Mo₈O₂₁ (#5) | hybrid DFT (HSE06) | HSE06 mean altermagnetic band splitting 0.142 eV
NiVO(AsO₄) (#62) | a test of r²SCAN+U's magnetic order (no splitting calculated) | HSE06 mean altermagnetic band splitting 0.000 eV
MoOBr₂ (#12) | a test of r²SCAN+U+rVV10's magnetic order (no splitting calculated) | HSE06 mean altermagnetic band splitting 0.000 eV
V₃O₄ (#3) | a test of r²SCAN+U's magnetic order (no splitting calculated) (remark: not an altermagnet) | HSE06 mean altermagnetic band splitting 0.000 eV
Fe11O16 (Cc) | a test of r²SCAN+U's magnetic order (no splitting calculated) (remark: not an altermagnet) | HSE06 mean altermagnetic band splitting 0.000 eV
Mg₅Mo₂O₈ (#139) | hybrid DFT (HSE06) | HSE06 mean altermagnetic band splitting 0.023 eV
DyV₂O₄ (#70) | a test of r²SCAN+U's magnetic order (no splitting calculated) | HSE06 mean altermagnetic band splitting 0.000 eV
LiFe₂F₆ (#102) | a study of an altermagnet's splitting in HSE06 (with r²SCAN+U's k-mesh correction) (remark: from a coarse k-mesh) | HSE06 mean altermagnetic band splitting 0.005 eV
MoBr₂F (#15) | a test of r²SCAN+U+rVV10's magnetic order (no splitting calculated) (remark: not an altermagnet) | HSE06 mean altermagnetic band splitting 0.000 eV
NiMn₄O₈ (#12) | a test of r²SCAN+U's magnetic order (no splitting calculated) (remark: not an altermagnet) | HSE06 mean altermagnetic band splitting 0.000 eV
LuNiO3 (P21/c) | a test of r²SCAN+U's magnetic order (no splitting calculated) (remark: not an altermagnet) | HSE06 mean altermagnetic band splitting 0.000 eV
NaVWI₆ (#84) | hybrid DFT (HSE06) | HSE06 mean altermagnetic band splitting 0.046 eV
schafarzikite-type CoAs₂O₄ | hybrid DFT (HSE06) | HSE06 mean altermagnetic band splitting 0.025 eV
MgV₄O₅ (#87) | hybrid DFT (HSE06) | HSE06 mean altermagnetic band splitting 0.108 eV
KCuCl₃ (#62) | hybrid DFT (HSE06) | HSE06 mean altermagnetic band splitting 0.012 eV
Mo₂O₅ (#66) | hybrid DFT (HSE06) | HSE06 mean altermagnetic band splitting 0.366 eV